monoclinic HfO2, titanium interstitial defect, net magnetization 1 μB (q = +1), 0 μB (q = 0) by HISS (remark: the spin is unsure) => mass-weighted displacement ΔQ between charge states +1 and 0 2.90 amu^½ Å, maximum atomic displacement between charge states +1 and 0 0.19 angstrom
β-Si3N4 (P63/m), Rh on Si's site, net spin 0 μB at charge -3 and 1 μB at charge -4 by HISS (remark: one charge is never the lowest (negative U); the spin is unsure; an unsure charge correction) => mass-weighted displacement ΔQ between charge states -3 and -4 2.65 amu^½ Å, maximum atomic displacement between charge states -3 and -4 0.23 angstrom
diamond cubic Si (Fd-3m), Se on Si's site next to interstitial O, net spin 1 μB at charge +1 and 0 μB at charge 0 by r2SCAN meta-GGA => mass-weighted displacement ΔQ between charge states +1 and 0 0.42 amu^½ Å, maximum atomic displacement between charge states +1 and 0 0.03 angstrom